DFT-r2SCAN predicts that IrCo₂Nb [Cmcm] has a log moment slope with log volume of 2.75 and a hydrostatic bulk modulus of 218 GPa.
DFT-r2SCAN gives SnInAu₁₄ [P4/mmm] a plasma frequency of 6.91 eV, a rms Fermi velocity of 10.2 ×10⁵ m/s, a resistivity times mean free path of 11.0 ×10⁻¹⁶ Ω m², a lowest plasma frequency of 6.66 eV, a highest plasma frequency of 7.03 eV and a resistivity times mean free path along best axis of 10.8 ×10⁻¹⁶ Ω m².
r²SCAN+rVV10 predicts that Cs2YbIBrCl2 [I4mm] has a hole mass (in the ab plane) of 33 m_e.
DFT-r2SCAN predicts that NaLiCr2Se4 [Imma] has a net magnetic moment of 0.8 μB/atom.
r²SCAN+rVV10 gives C₂H₄LiO₅P [P2₁/c] an electrons per atom (filled shells, H 1s) of 0.5, a band centre from the valence band top (filled shells, H 1s) of -5.47 eV, an electrons per atom (filled shells, C 2p) of 2.5, a band centre from the valence band top (filled shells, C 2p) of -4.39 eV, an electrons per atom (filled shells, P 3p) of 1.3 and a band centre from the valence band top (filled shells, P 3p) of -4.92 eV.
DFT-r2SCAN predicts that PuO₆S [P2₁/c] has a mean electron effective mass of 16.00 m_e.
DFT-r2SCAN gives In₂ZnCa₂ [C2/m] a bulk modulus of 43 GPa.
DFT-r2SCAN gives Hf3Pd2Si3 [Cmcm] a states at Fermi level with spin-orbit coupling of 0.34 per eV per atom.